HSE06 ΔSCF on r²SCAN+rVV10 geometries gives a Hf atom (bonded to 10 C and 2 Cl, and to O of the surface) of intact adsorbed HfCp2Cl2 on hydroxylated monoclinic HfO2 (-111) facet with 2.3 terminal OH and 2.3 μ-OH groups per nm² (θ = 0.76 nm⁻²) (remark: its lab check passed, but had no case like this; less sure for a transition metal in a compound) a Hf 4f7/2 relative binding energy (substrate line set to zero) of 0.25 eV.